{"compound": "a-Si3N4 (NH2 areal density = 4.3 nm⁻², NH areal density = 4.3 nm⁻²)", "system": "etch step (*N)2(*NH)SiF + HF(g) + NH3(g) → (*N)2SiF2 + *NH2 + NH3(g) (HF breaking the Si-N back bond (to *NH), with NH3 as the proton's relay), cleavage of the 1.70 Å bond of the Si initially coordinated by F at 1.61 Å and N at 1.70, 1.78 and 1.82 Å, cell area 1.16 nm²", "method": "r²SCAN+rVV10", "remark": "one patch of a glass that a learned potential made; one site of one small amorphous model; other bonds change too; the saddle covers only a later part of the step; the saddle may be that of another motion; the surface is metastable, as it has a lower form", "zero-point correction to the activation barrier (from the start of the path) [eV]": -0.03, "zero-point correction to the transition-state energy (relative to the separated reactants) [eV]": 0.17}
{"compound": "ZnO", "space_group": "P6_3mc, No. 186", "system": "WZ structure, constant hydrostatic P = 8 GPa, tension ∥ [2-1-10], other σij relaxed, σ and ε referenced to the hydrostatic state at P", "method": "DFT-r2SCAN", "true tensile stress (at 13.1% tensile strain) [GPa]": 9.96, "true tensile stress (at 13.8% tensile strain) [GPa]": 10.0, "true tensile stress (at 15% tensile strain) [GPa]": 9.82, "true tensile stress (at 17.5% tensile strain) [GPa]": 7.21}